ringwoodite (Mg2SiO4), Si interstitial, at the chemical potential limit most favorable to the defect / r²SCAN with HSE06 band edges (remark: further charges may be stable) / formation energy with Fermi level in mid gap: 5.09 eV